Calculated properties

According to DFT-PBE, AlB2-type TaB2 (No. 191) (remark: doubtful) has a D(E) averaged from about 0.4 eV below to about 0.4 eV above EF of 0.319 states/eV per atom.
At the DFT-HSE06 level, a two-dimensional structure of Sn2S3Se (No. 6) (1 monolayer) (remark: doubtful) shows an E_vac − E_CBM of 4.98 eV.
At the DFT-HSE06 level, TiGeO4 (Cmmm) shows a computed band gap of 2.77 eV.
At the DFT (LDA) level, a two-dimensional structure of BiAsSeTe2 (No. 160) (3-layer stack) (remark: doubtful) shows an ionization energy of 5.16 eV.
According to DFT-PBEsol, SnSeS(110) (No. 74) (film 8.0 angstroms in thickness) has a computed smallest valence-to-conduction band gap at the same k-point of 0.686 eV.
According to DFT (LDA), a gallium-for-germanium substitution in PtPdGeSi (No. 31) (12.5% Ga doping) has a D(E) averaged from about 0.4 eV below to about 0.4 eV above EF of 0.272 states/eV per atom.
According to DFT-r2SCAN, Hf2Ti2NbC2N3 (Imm2) has a computed band gap of 0.00 eV.
According to r²SCAN+rVV10, L10 NiFe(101) (film 8.2 angstroms in thickness) has an E_vac − EF of 4.98 eV.
According to DFT-PBE, a (100) surface slab of TiSe (thickness ~10 Å, B replacing the outermost Se atoms) has a D(E) averaged from about 0.2 eV below to about 0.2 eV above EF of 0.689 states/eV per atom, a spin polarization around the Fermi energy of -18.16 % and a maximum atom-resolved spin moment of 0.222 μB.
According to DFT-PBE, Y2ScInN4(11-20) (No. 166) (film 8.5 angstroms in thickness) has an ionization energy of 3.40 eV.
At the HSE06@PBE level, Cd2ZnS2Se(010) (No. 44) (film 6.1 angstroms in thickness) shows an ionization energy of 6.15 eV.
According to DFT-r2SCAN, the (001) surface of Ti2CN (Pmmn) (12.0 Å film) has a D(E) averaged from about 0.2 eV below to about 0.2 eV above EF of 0.279 states/eV per atom.
According to r²SCAN+D3(BJ), Ag3Sn (No. 59) has a D(E) averaged from about 0.2 eV below to about 0.2 eV above EF of 0.254 states/eV per atom.
At the PBE+D3(BJ) level, a bismuth-for-molybdenum substitution in WMoSe4 (No. 187) (1 in every 4 substituted) shows a lattice parameter along the a axis of 3.371 Å, a cell length c of 12.66 Å, a mean distance between the dopant and its 6 nearest neighbours of 2.764 Å and a change in average atomic volume of 4.814 %.
According to PBE+D3(BJ), a two-dimensional structure of Sb2STe2 (No. 160) (1 monolayer) has a formation energy per atom of -0.08 eV atom⁻¹.
According to DFT-PBEsol, WC-type MoP has a D(E) averaged from about 0.2 eV below to about 0.2 eV above EF of 0.393 states/eV per atom and an average band velocity magnitude at EF of 6.181 10⁵ m/s.